DFT results

SiH3* on Si-terminated IrSi(011) (axis setting b < a < c) (surface cell area 1.57 nm²) was studied in rev-vdW-DF2, where its work function at an adsorbate density of 2.5 nm⁻² equals 4.58 eV, its mean Bader charge per adsorbate at 2.5 per nm² equals 0.44 e, its work function at an adsorbate density of 3.8 nm⁻² equals 4.43 eV, its mean Bader charge per adsorbate at 3.8 per nm² equals 0.42 e, its work function at an adsorbate density of 5.1 nm⁻² equals 4.29 eV and its mean Bader charge per adsorbate at 5.1 per nm² equals 0.23 e.

A free-standing (110) slab, 1.17 nm thick, of Ta (No. 229) (5 layers of atoms, upper face decorated with ordered chlorine adatoms at an areal density of 6.5 nm⁻²) was studied in RPBE on rescaled r2SCAN geometries (remark: this method missed its lab check on elements' work functions), where its (Φ_top + Φ_bottom)/2 equals 4.34 eV.